First-principles data

[r2SCAN with HSE06 band edges] orthorhombic HfZrO4 in Cmmm, orthorhombic, P interstitial defect, in the growth that favours it most, with chemical potentials relative to the elements of 0 eV for P (remark: a lower state may be missing; not checked against measurements): formation energy at the VBM for charge state +3 = -6.56 eV, formation energy at the VBM for charge state +1 = 1.76 eV, formation energy at the VBM for charge state 0 = 5.58 eV, formation energy at the VBM for charge state -1 = 8.50 eV, formation energy at the VBM for charge state -3 = 16.12 eV, formation energy at the VBM for charge state -4 = 20.74 eV
[r2SCAN with HSE06 band edges] rock salt MgO, N interstitial defect, in the growth that favours it most, with chemical potentials relative to the elements of -1.03 eV for N (remark: a lower state may be missing; the guest may have taken a host atom's site; an unsure finite-size correction; not checked against measurements): formation energy at the VBM for charge state -3 = 24.29 eV
[r2SCAN with HSE06 band edges] 4H-SiC in P63mc, hexagonal, Ag interstitial defect, in the growth that favours it most, with chemical potentials relative to the elements of 0 eV for Ag (remark: a lower state may be missing; not checked against measurements): formation energy at the VBM for charge state +2 = 7.63 eV, formation energy at the VBM for charge state +1 = 8.21 eV, defect formation enthalpy with the Fermi energy at midgap = 9.78 eV
[r2SCAN+rVV10 with HSE06 band edges] 3R-MoS2, O substitutional on S, on the 3a site with 3 Mo neighbours at a mean 2.40 Å, in the growth that favours it most, with chemical potentials relative to the elements of -1.98 eV for O and -0.22 eV for S (remark: not checked against measurements): formation energy at the VBM for charge state 0 = 0.53 eV, defect formation enthalpy with the Fermi energy at midgap = 0.53 eV